compound; space group; system; method; remark; result
TiMo₂Se₆; P3m1; Te on the Se site (site 6 of 6), 1 in 24; HISS; doubtful: the average over energy may be far from the value at the Fermi level itself, and can even change the other way; density of states within about 0.4 eV of the Fermi level 0.073 states/eV per atom
cubic ZrAl₃; -; neutral Zr vacancy, 32-atom cell; HSEsol; -; density of states within about 0.4 eV of the Fermi level 0.281 states/eV per atom
CuCN₂; Cmcm; (100) surface plane, 4.5 Å film; DFT (PBEsol); -; density of states within about 0.4 eV of the Fermi level 0.479 states/eV per atom
La₂PtCu₃Al₄; P4̄m2; -; r2SCAN+SOC; -; density of states within about 0.4 eV of the Fermi level 0.595 states/eV per atom
Hf₂Pt₉Bi; P4/mmm; neutral Pt vacancy (site 2 of 4), 24-atom cell; DFT (PBEsol); -; density of states within about 0.4 eV of the Fermi level 0.443 states/eV per atom
RuCu4Al5; Cm; neutral Cu vacancy (next to 6 Al, 3 Cu and 1 Ru), 30-atom cell; hybrid DFT (HSE06); -; density of states within about 0.4 eV of the Fermi level 0.286 states/eV per atom
Ca₂LaSe₃; P3̄m1; neutral B interstitial, 24-atom cell; SOGGA; -; density of states within about 0.4 eV of the Fermi level 0.232 states/eV per atom
SrCa₂Al; P4/mmm; neutral Al vacancy, 32-atom cell; BEEF-vdW; -; density of states within about 0.4 eV of the Fermi level 0.975 states/eV per atom
Pt3Ni5; C2/m; Pd substituting for Pt (site 2 of 2), 1 in 9; HSE03; doubtful: the cells may be in different spin or electronic states, so their differences needn't come from the stated change; "density of states within about 0.4 eV of the Fermi level 0.313 states/eV per atom; spin polarisation near the Fermi level -12.86 %; net spin moment of the cell 16.54 μB; largest spin moment on one atom 1.197 μB"
La2Cu4Ga3Sn; C222; Au substituting for Ga (5-fold site), 1 in 9; DFT (PBEsol); -; density of states within about 0.4 eV of the Fermi level 0.528 states/eV per atom
Pt₂CuZn; P4/mmm; -; DFT (r2SCAN); doubtful: the average over energy may be far from the value at the Fermi level itself, and can even change the other way; density of states within about 0.4 eV of the Fermi level 0.515 states/eV per atom
ZrVCu₂Ga₄; P4mm; -; BEEF-vdW; doubtful: a missing or small moment may come from starting with too little spin, or none; density of states within about 0.4 eV of the Fermi level 0.578 states/eV per atom